First-principles data

At the r²SCAN level, the (101) surface of ZnSnAsP (I212121) shows a surface energy of 0.79 J/m². According to r²SCAN+rVV10, the (2-10) surface of In5SnSb3Te (P1) has a surface energy of 0.54 J/m².